KAgTiTe3 (space group P21/m, No. 11) | r2SCAN+rVV10 | states at Fermi level with spin-orbit coupling 0.05 per eV per atom
Cs4U2V2O13 (space group Pmmn, No. 59) | r2SCAN shifted to the HSE06 gap+SOC | refractive index at 589 nm (along a) 1.92 | refractive index at 589 nm (along b) 1.87 | refractive index at 589 nm (along c) 1.91
LaMgSi (space group C2/m) | r2SCAN | resistivity times mean free path along worst axis 60.0 ×10⁻¹⁶ Ω m²
CsAgCaCl4 (space group P21/m) | r2SCAN+rVV10 | calculated least direct gap 4.03 eV